{"formula": "non-crystalline SiO2 with free OH at an areal density of 1.4 nm⁻²", "case": "etch step (*O)SiF3 + HF(g) + H2O(g) → *OH + H2O(g) + SiF4(g) (HF breaking the last Si-O back bond, with H2O as the proton's relay; once the site has reacted with 2 HF), at the silicon atom originally bound to fluorine at 1.56, 1.57 and 1.58 Å and to oxygen at 1.59 Å, with the 1.59 Å bond being cleaved, 1.45 nm² slab model", "xc": "r2SCAN+rVV10", "remark": "one patch of a glass that a learned potential made; one site of one small amorphous model; the surface is metastable, as it has a lower form", "theoretical pre-reaction bandgap of the thin slab with surface states [eV]": 5.65, "theoretical gap between the highest occupied and lowest unoccupied levels of the thin slab, surface states included, after the step and loss of any gaseous product [eV]": 5.60}